Calculated properties

CaIrO3-type ferric oxide, wavelength: 193
functional: hybrid DFT (HSE06)
193 nm refractive index calculated with the HSE06 hybrid functional: 2.09
HSE06 birefringence at 193 nm: 0.508

ZnAl2Te4 (zinc aluminum telluride) (space group I-4), wavelength: 193
functional: hybrid DFT (HSE06)
193 nm refractive index calculated with the HSE06 hybrid functional: 1.83
HSE06 birefringence at 193 nm: 0.026

Bi2FeCrO6 (bismuth iron chromium oxide) (space group R3), wavelength: 193
functional: hybrid DFT (HSE06)
193 nm refractive index calculated with the HSE06 hybrid functional: 2.73
HSE06 birefringence at 193 nm: 0.021

LaPdAuO4 (space group C2/c), wavelength: 193
functional: hybrid DFT (HSE06)
193 nm refractive index calculated with the HSE06 hybrid functional: 2.40
HSE06 birefringence at 193 nm: 0.300